DFT results

## HO2Sc (space group P6_3mc, No. 186)
r2SCAN+rVV10 results
formation energy: -2.82 eV per atom
lab value: HO2Sc (orthorhombic): formation enthalpy -1093.3 kJ/mol (298 K)

## BBeLaO4 (space group P3, No. 143)
HSE06, on the structure from r2SCAN results
electronic permittivity in HSE06: 3.52